Calculated properties

compound	space group	case	functional	WF [eV]
AgYSi(010) surface	Pnma	8.3 Å film	v2-sregTM	3.88
Pd4IrMg5(101) surface	P4/mmm	9.3 Å film	DFT (PBEsol)	3.91